With r2SCAN+rVV10//rev-vdW-DF2, we obtain for the reaction cyclo[CCCH2CH2CHCHCHCH2]* → cyclo[CCCH2CHCHCHCHCH2]* + H* on Al/Ir-terminated IrAl(110) (remark: the same calculation in rev-vdW-DF2 missed its lab check) an energy barrier for the surface reaction from the adsorbed initial state of 0.82 eV.